DFT results

Formula, Functional, Remark, ΔE_rxn (species adsorbed separately) [eV]
"detachment of the CH2CHCHCHCHCH ring from Ru(cyclo[CH2CHCHCHCHCH])(C6H6)* on Ru(0001), with the ring and Ru(C6H6) both remaining adsorbed", rev-vdW-DF2, this method puts whole depositions too far uphill, -0.48
Mo(PF2)(PF3)2* → Mo(PF2)(PF3)* + PF3* on Mo(110), RPBE//rev-vdW-DF2, this method puts whole depositions too far uphill, -0.68